When cubic BiCeSrKO6 in #216 is calculated with HSE, the calculated VBM–CBM gap is 3.65 eV.
When monoclinic Sr9P5N12 in #12 is calculated with HSE, the calculated VBM–CBM gap is 1.44 eV.
When cubic InNi4Sm in #216 is calculated with r²SCAN (remark: 4f levels left out), the calculated VBM–CBM gap is 0.00 eV.
We ran r²SCAN on rhombohedral NaPN2 in #166 and found that its calculated VBM–CBM gap is 4.07 eV.